SnGe₂Si₅ (space group P3m1) (-0.8% (0001) biaxial strain) was studied in PBEsol+SOC, where its density of states within about 0.2 eV of the Fermi energy equals 0.124 states/eV per atom.
Within PBE+D3, GeC₇ (space group P-6m2) (in the SiC₇ lattice) is found to have a density of states within about 0.2 eV of the Fermi energy of 0.048 states/eV per atom.